First-principles data

NiAgCuIn in Pmmm by SevenNet-0 (machine-learned potential) → heat of formation 0.0 eV/atom
SbTaCl8 in P2/m by PBE+D3(BJ) → heat of formation -1.2 eV/atom
Ge3Si7 in I-4m2 by DFT (PBEsol) → heat of formation 0.0 eV/atom
Zr2GeSi3 in C2 by SevenNet-0 (machine-learned potential) → heat of formation -0.6 eV/atom
CoPt in Pm-3m by PW91 → heat of formation 0.1 eV/atom [experiment: CoPt (P4/mmm): formation enthalpy -26.8 kJ/mol (ordered)]
Zr2PbBaO6 in Pmm2 by DFT (PBE) → heat of formation -2.9 eV/atom
Ni6GeSi5 in Pmm2 by DFT (PBEsol) → heat of formation -0.5 eV/atom
Ga2Ag2Se3Te in P3m1 by DFT (LDA) → heat of formation 0.0 eV/atom
In5P2As3 in Cm by DFT (PBEsol) → heat of formation -0.2 eV/atom
Sn2HfBa3O9 in P4/mmm by PW91 (remark: doubtful: it includes the strain energy of another functional's geometry) → heat of formation -2.6 eV/atom
Ga2AlP3 in Cc by DFT (PBEsol) → heat of formation -0.5 eV/atom
Al7CoTi4 in Pmmm by DFT (PBE) (remark: not the ground state) → heat of formation -0.4 eV/atom